DFT results

With hybrid DFT (HSE06), we obtain for the complex formed by Hf at the Al position and a native O interstitial (Hf_Al–O_i) in alpha-aluminium oxide [R-3c] (charge 0, spin 1/2, about C1 symmetry, nucleus: O with 3 Al at 1.84 to 1.98 Å and 1 O at 1.88 Å, with the most spin) (remark: this charge is never the stable one) a net p spin on the atom (in its PAW sphere) of 0.465 electrons. Calculations on the complex formed by Ba at the Hf position and N at the O position (BaHf–NO) in monoclinic hafnium dioxide [P21/c] (charge +2, spin 1/2, on the O site with 3 Hf at a mean 2.08 Å, about C1 symmetry, nucleus: N with 2 O at 1.34 to 1.36 Å, 2 Hf at 2.26 to 2.67 Å and 1 Ba at 2.85 Å, part of the defect and with the most spin) with hybrid DFT (HSE06) yield a net p spin on the atom (in its PAW sphere) of 0.457 electrons. Calculations on Y at the Zr position (YZr) in m-zirconium oxide (charge 0, spin 1/2, about C1 symmetry, nucleus: O with 3 Zr at 2.05 to 2.16 Å, 2.7 Å from the atom with the most spin) with hybrid DFT (HSE06) (remark: a lower, rearranged state exists) yield a net p spin on the atom (in its PAW sphere) of 0.022 electrons.